## Rb4KH5 (11-20) (R-3m, #166), 8.3 Å film
LDA results
ionization potential: 3.4 eV

## Mg2Cd3S5 (I-4m2), (100) surface, 4.1 Å film
HSE06 results
ionization potential: 6.8 eV

## Cs2ThI6 (10-10) (P-3m1, #164), 14.5 Å film
HSE06 results
ionization potential: 6.3 eV

## Hg3ZnS4 (010) (Cm, #8), 4.0 Å film
HISS+SOC results
ionization potential: 6.5 eV

## Cd4HgSTe4 (11-20) (R3m, #160), 9.0 Å film
GGA-PBEsol results
ionization potential: 5.3 eV

## GaGe2Sb (110) (I-42d, #122), 4.2 Å film
r²SCAN results
ionization potential: 4.8 eV

## In2Ga2Se3Te, sheet
GGA-PBEsol results
remark: doubtful
ionization potential: 6.0 eV

## SrAg2S2 (P-3m1), (0001) surface, 13.8 Å film
HSE06 results
ionization potential: 5.1 eV

## Ba4PbAt4, slab model of the (001) surface, about 11 Å thick (on the ordered crystal's own axes), with Cl for the outermost At
GGA-PBEsol results
ionization potential: 2.7 eV

## NaTaBr6 (C2/m, #12), two-dimensional crystal, 2 layers
HSE06+D3 results
ionization potential: 7.7 eV

## SrCdAsI (R-3m, #166), two-dimensional crystal, 2 layers
HSE12 results
ionization potential: 6.1 eV

## GeRhTe3 (R-3, #148), two-dimensional crystal, 3 layers
r²SCAN+D3(BJ) results
ionization potential: 5.0 eV

## BeCd3S4 (100) (I-42m, #121), 14.0 Å film
EV93 results
ionization potential: 5.8 eV

## Sr2CaIn2As4 (110) (C2/m, #12), 8.1 Å film
GGA-PBEsol results
ionization potential: 4.2 eV

## SrBiBS4 (001) (C2/m, #12), 14.6 Å film
r²SCAN results
ionization potential: 6.0 eV

## InAlCl6 (C2, #5), two-dimensional crystal, 3 layers
rVV10 results
ionization potential: 8.0 eV

## CsK2At3 (P-3m1), (10-10) surface, 9.0 Å film
LDA results
ionization potential: 4.7 eV

## chalcopyrite GaAlAs2 (110), 14.0 Å film
WC results
ionization potential: 5.1 eV

## InTeS (001) (P2_1/c, #14), 13.2 Å film
HSE12 results
ionization potential: 5.9 eV

## InAlPAs (100) (Pmn2_1, #31), 10.2 Å film
HSE06@PBE results
ionization potential: 5.7 eV

## BaSiF6 (barium hexafluorosilicate) (Fm-3m, #225), (110) face, 12.1 Å film
HISS+SOC results
ionization potential: 10.0 eV

## RbNaPb2As2 (11-20) (P3m1, #156), 4.3 Å film
GGA-PBEsol results
ionization potential: 2.9 eV

## K2MgGeSe4, slab model of the (100) surface, about 12 Å thick (on the ordered crystal's own axes), with Te for the outermost Se
vdW-DF results
ionization potential: 5.6 eV

## CsAc2F7 (Cmmm), (100) surface, 15.5 Å film
HISS+SOC results
ionization potential: 9.3 eV